DFT results

Within r²SCAN+rVV10, α-PbO₂-type TiO₂ co-doped with 1 V on Ti sites and 1 N on O sites in 16 formula units (lowest arrangement found, stress-free, space group P1) (remark: not checked against measurements; the α-PbO2-type cell's phonons weren't tested) is found to have a mean bond length of Ti of 1.941 Å, an effective coordination number of Ti of 5.5, a mean bond length of V of 1.824 Å and an effective coordination number of V of 4.4.
rutile TiO2 with 1 Zn for Ti and 1 interstitial Zn in 8 formula units (lowest arrangement found, stress-free, space group P1) was studied in r²SCAN+rVV10 (remark: not checked against measurements; functionals give different forms of the rutile cell), where its mean bond length of Ti equals 1.945 Å, its shortest bond of Ti equals 1.818 Å, its effective coordination number of Ti equals 5.5, its largest displacement of Ti from its ideal site equals 0.23 Å, its mean bond length of Zn equals 2.000 Å and its shortest bond of Zn equals 1.899 Å.